{"compound": "C7H9NO2S", "space_group": "P1", "system": "at 1 GPa", "method": "r2SCAN+rVV10", "computed smallest direct gap [eV]": 4.324}
{"compound": "Ba2Sr2TiGeS8", "space_group": "Pm", "method": "MS1", "computed smallest direct gap [eV]": 2.689}